Calculated properties

Si(111), with one H on each top Si atom, etch step (*Si)SiF3 + F2(g) → *SiF + SiF4(g) (F2 breaking the last Si-Si back bond), 1.15 nm² cell | RPBE//r2SCAN+rVV10 (remark: not checked against measurements) | reaction energy from the separated reactants to the separated products: -7.52 eV
AlN(10$\bar{1}$0) with each topmost Al capped by one OH and each topmost N by one H, etch step *Al + *OH + HBr(g) → *Al-Br + H2O(g) (HBr turning OH into H2O), simulation cell of 0.93 nm² | RPBE//r2SCAN+rVV10 (remark: not checked against measurements; the surface is metastable, as it has a lower form) | reaction energy from separated reactants to separated products: -0.05 eV | energy of the adsorbed products relative to the separated reactants: -0.14 eV | E$_{des}$ of the gaseous product: 0.09 eV
the reaction Me-amd* → CH3NC(CH3)NCH2* + H* on Ru(0001), Me-amd: N,N'-dimethylacetamidinate | rev-vdW-DF2 (remark: not checked against measurements) | reaction energy relative to isolated adsorbed species, without coadsorbate interactions: -0.42 eV
*MoONCl + *H → *MoON + *HCl over Mo/N-terminated β-phase Mo$_{2}$N(001) | rev-vdW-DF2 (remark: this method puts whole depositions too far uphill) | reaction energy relative to isolated adsorbed species, without coadsorbate interactions: 2.32 eV
decomposition of surface-bound CCCCC to surface-bound CCC and C2 on aluminum-terminated Al$_{3}$Ta(110) | RPBE//rev-vdW-DF2 (remark: not checked against measurements) | reaction energy relative to isolated adsorbed species, without coadsorbate interactions: -1.02 eV
reaction AlH(N(CH3)2)* → Al(N(CH3)2)* + H* on Al-terminated γ-TiAl(110) | optB88-vdW//rev-vdW-DF2 (remark: this method puts whole depositions too far uphill) | reaction energy relative to isolated adsorbed species, without coadsorbate interactions: -0.01 eV
reaction Ti(CH3CH(CH2)CH3)CpCl2* → Ti(CH3C(CH2)CH3)CpCl2* + H* on Al-terminated Al3Ti(110) | rev-vdW-DF2 (remark: this method puts whole depositions too far uphill) | reaction energy relative to isolated adsorbed species, without coadsorbate interactions: 0.45 eV
W(CO)$_{2}$* fragmentation step giving W(CO)* + CO* on an W(110) slab | r2SCAN+rVV10//rev-vdW-DF2 (remark: this method puts whole depositions too far uphill) | reaction energy relative to isolated adsorbed species, without coadsorbate interactions: 0.82 eV
clean (111) surface of rhodium, reaction aniline → C6H6N* + H* (by C-H scission), A = 0.99 nm² per cell | r2SCAN+rVV10 (remark: not checked against measurements; r2SCAN+rVV10's magnetism here may be an artefact) | energy change of reaction from isolated reactants to adsorbed products: -2.56 eV
H$_{2}$* → 2 H* on C-precovered Mo(321) (7.2 C/nm²), in-plane cell area 1.11 nm² | RPBE//rev-vdW-DF2 (remark: not checked against measurements; the surface itself rearranges) | reaction energy relative to isolated adsorbed species, without coadsorbate interactions: -0.75 eV
CH$_{2}$OH* dissociation to CHOH* + H* at the (111) surface of iridium | optB88-vdW//rev-vdW-DF2 (remark: not checked against measurements) | reaction energy relative to isolated adsorbed species, without coadsorbate interactions: -0.29 eV
Ti(NH$_{2}$)Br* dissociation into TiBr* and NH$_{2}$* on the N/Ti-terminated TiN(100) surface | optB88-vdW//rev-vdW-DF2 (remark: this method puts whole depositions too far uphill) | reaction energy relative to isolated adsorbed species, without coadsorbate interactions: 1.88 eV
amorphous SiO$_{2}$ with 4.1 OH per 100 Å² of surface, reaction [C5H13O2Si]* + Mo(PhEt)2 → [C5H13O2Si]Mo(PhEt)* + PhEt (Mo(PhEt)2 = bis(ethylbenzene)molybdenum) at a full inhibitor layer of trimethoxy(propyl)silane (bound by Si(nPr)(OMe)3 + H* → SiC5H13O2* + CH4O; 2.8 per nm²), less one molecule per cell,, A = 1.45 nm² per cell | r2SCAN+rVV10 (remark: not checked against measurements; one patch of a glass that a learned potential made; the slab has a lower form) | reaction energy from the separated reactants to the separated products: 1.96 eV
SiH$_{3}$Cl* → SiH$_{3}$* + Cl* on the Si/Ti-terminated C54-TiSi$_{2}$(131) surface (lattice parameters a < b < c) | r2SCAN+rVV10//rev-vdW-DF2 (remark: not checked against measurements) | reaction energy relative to isolated adsorbed species, without coadsorbate interactions: -1.25 eV
NHN* dissociation to NH* + N* at the (111) surface of copper | rev-vdW-DF2 (remark: not checked against measurements) | reaction energy relative to isolated adsorbed species, without coadsorbate interactions: -0.05 eV
the reaction SiHN(C(CH3)(NCH(CH3)2))(CH(CH3)2)* → iPr-amd* + SiH* on Ni/Si-terminated NiSi(111), iPr-amd: N,N'-diisopropylacetamidinate | optB88-vdW//rev-vdW-DF2 (remark: not checked against measurements; the surface itself rearranges) | reaction energy relative to isolated adsorbed species, without coadsorbate interactions: -0.76 eV